Calculated properties

[r2SCAN] tetragonal BaEu4Sc [P4/mmm]: density of states within about 0.2 eV of the Fermi level = 1.242 states/eV per atom, spin polarisation near the Fermi level = 36.89 %, shear modulus (Hill average) = 8.26 GPa, Young's modulus (Hill average) = 20.86 GPa, elastic constant C11 = 21.77 GPa, elastic constant C12 = 8.01 GPa